Calculated properties

Rb7K5O6 (Amm2, orthorhombic) by r2SCAN+rVV10 => m_h* (∥ c) 5.4 m₀, effective hole mass parallel to b 5.5 m₀, m_h* along a 15 m₀
K3AuH2 (P21/m) by r2SCAN+rVV10 => effective hole mass parallel to b 0.51 m₀, hole effective mass at 7° from the a* axis 11 m₀, m_h* (7° from c) 20 m₀